Simulation summary

Q: What does TM give for NbPt7 (space group Fm-3m)?
A: The electronic density of states near the Fermi level (within about 0.2 eV) is 0.976 states/eV per atom.

Q: What does HSE12 give for NbRh2Co (space group Ama2) (remark: doubtful: the cells may be in different spin or electronic states, so their differences needn't come from the stated change)?
A: The volume per atom is 13.4 Å3/atom.

Task: estimate the DFT-PBEsol result for LuZrFeGe2 (space group C2/m) (remark: without LO-TO splitting).
Answer: highest phonon wavenumber at q = 0 (without LO–TO splitting) 331 cm-1

Task: estimate the DFT-r2SCAN result for rhombohedral Li<sub>4</sub>CuBr<sub>5</sub> (space group R3m) (+2% strain along [11-20], no Poisson relaxation).
Answer: hole conductivity effective mass (directional harmonic mean) 1.342 m_0, energy relative to the unstrained structure 1.080 meV per atom and uniaxial stress (+ tensile, − compressive) 0.825 GPa